MgZrFe4 (space group F-43m, #216); r2SCAN; E_f: -0.04 eV atom⁻¹
CeP5O14 (space group Pmna); r²SCAN+U; n(Ce 5d) per atom summed over filled states: 1.0; Ce 5d-band center vs. VBM (occupied states): -6.41 eV; n(Ce 4f) per atom summed over filled states: 1.1; Ce 4f-band center vs. VBM (occupied states): -0.20 eV; n(P 3p) per atom summed over filled states: 0.9; P 3p-band center vs. VBM (occupied states): -7.91 eV